formula, space group, case, theory, remark, result, measured
quartz (SiO₂), P3₂21, "arsenic substituting for silicon neighboring a native oxygen interstitial, charge 0, spin 1/2, about C1 symmetry, nucleus: Si with 4 O at 1.61 Å, 3.25 Å from the atom with the most spin", r2SCAN on HSE06 geometries, -, site spin magnetisation (Voronoi-cell integration) 0.000 electrons, -
H₂O₂-induced Ge–Si bond oxidation in aqueous medium for a cluster mimicking SiGe beneath a native oxide film (Ge(OSiH₃)₃-SiH₃), -, "with 3 extra water molecules treated explicitly, 1 mol L⁻¹ etchant, oxidation via a multistep mechanism", r2SCAN-D4/SMD//B3LYP-D4, this method missed its lab check, "ΔG_RC relative to isolated reactants (T = 25 °C) 24.4 kJ mol⁻¹; Gibbs free energy of the first intermediate (bond intact) relative to the separated reactants at 25 °C 51.6 kJ mol⁻¹; free energy of the second transition state (Ge–Si bond breaking) relative to the isolated reactants at 25 °C 63.2 kJ mol⁻¹; Gibbs energy of the second reaction intermediate referenced to the infinitely separated reactants (after bond scission, with no group in its place, 25 °C) 1.6 kJ mol⁻¹; Gibbs energy of the third transition state relative to the separated reactants (Ge-O forms, O-O breaks and H transfer, 25 °C) 15.9 kJ/mol; Gibbs free energy change from the separated reactants to the product complex at 25 °C -415.6 kJ mol⁻¹", -
gas-phase reaction V(OtBu)4 → V(OtBu)3 + OtBu, -, -, a collision-limit estimate on ωB97M(2)//PBE0-D3(BJ), not checked against measurements, "log10(k∞,max/s⁻¹) at 200 °C -19.3; log10(k∞,max/s⁻¹) at 300 °C -12.0; log10(k∞,max/s⁻¹) at 400 °C -6.9", -
gaseous CuCp(N2), -, name: (cyclopentadienyl)(dinitrogen)copper, ωB97M-V//ωB97X-D3(BJ), not checked against measurements, vertical ionization potential 7.73 eV, -
Al(221) slab, Fm3̄m, "vicinal to (111), no surface reconstruction", PBEsol, not checked against measurements, work function φ 4.1 eV, "Al (fcc, Fm-3m): work function = 4.08 eV"
Ti substituting for Si at the (131) twin boundary in C54 TiSi2, -, "1.37 solute atoms per nm², with a the shortest axis and c the longest", PBEsol, not checked against measurements, segregation energy from the same sort of site in bulk TiSi₂ (negative if bound) at the most stable site -0.97 eV, -
ZrB₂, P6/mmm, "copper substituting for zirconium, element-rich limits at μ_i = μ_i(pure element) or where a vacancy formation energy reaches zero, other compounds neglected", PBEsol on r2SCAN geometries, not checked against measurements; may not be converged with the cell's size, "solution energy of Cu under Zr-rich conditions, relative to bulk Cu 5.08 eV; solution energy of Cu under B-rich conditions, relative to bulk Cu 1.83 eV", -
"HfO₂(1̄11) (monoclinic, hydroxylated, 2.3 terminal OH nm⁻² + 2.3 bridging OH nm⁻²)", -, "Al atom (bonded to 3 Cl, and to 2 O of the surface) of intact adsorbed AlCl3, adsorption density 0.76 nm⁻²", HSE06 ΔSCF on r2SCAN+rVV10 geometries, "its lab check passed, but had no case like this; its calibration, in a metal, may not carry over", Al 2p3/2 core-electron binding energy (CEBE) from the adsorbate-free substrate's vacuum level on a scale anchored to one measured line 79.58 eV, -
"amorphous multicomponent oxide with In, Ga and Zn cations in a mole ratio of 2:1:1", -, "O atom (bonded to 2 In, 1 Ga and 1 Zn at 1.89 to 2.49 Å), melt-quench model no. 7, without defects", r2SCAN, such values missed their lab check; a learned potential made the glass, ¹⁷O quadrupole coupling constant (C_Q) 5.00 MHz; η_Q 0.34, -
rhombohedral perovskite LaAlO₃, -, "missing lanthanum atom, most stable geometry for each charge state", HSE06, "rough, as the host's stress is far from linear; the supercell may bias an open shell's anisotropy; it may have changed its form; not checked against measurements", "thermodynamic transition level (-1/-2) relative to the valence band maximum, uniaxial stress along [100] giving +1% strain, energetically preferred orientation 0.592 eV", -
zinc blende AlN with Be on 2.08% of the cation sites and O on 2.08% of the anion sites, -, "stress-free, one quasi-random Al47BeN47O cell", HSE06 on r2SCAN+rVV10 geometries, not checked against measurements, "valence band offset relative to the wurtzite phase (anion-aligned) -0.17 eV; shift of the conduction band minimum from its wurtzite-phase value, referenced to the anions -1.31 eV", -
one Au atom on free-standing pristine monolayer 1H-MoTe2, -, where it lands, r2SCAN+rVV10, this method missed its lab check, vertical distance from the sheet midplane 3.78 Å, -